Computed values

At the PBEsol ΔSCF on r²SCAN+rVV10 geometries level, a surface Cu atom (bonded to 9 Cu, and to O of the adsorbate; 0.2 Å above the adsorbate-free surface's top heavy atom) beside the adsorbed product of the step AlMe2(OiPr) → AlMe(OiPr)* + Me* on bare Cu(111) (coverage 1.14 per nm²) (remark: its lab check passed, but had no case like this; the product may have lower forms) shows a core-level Cu 2p3/2 binding energy (from the Fermi level, calibrated to one measured line) of 932.41 eV and a core-level Cu 2p3/2 binding-energy shift (relative to the substrate's own line) of -0.40 eV.